{"compound": "triple perovskite Ba3CoNb2O9", "method": "PBEsol", "cell volume per atom [Å³ per atom]": 13}